Simulation summary

According to r2SCAN meta-GGA, orthorhombic TiGe₂O₆ in Pnnm, #58 has an electronic permittivity by r2SCAN of 4.93.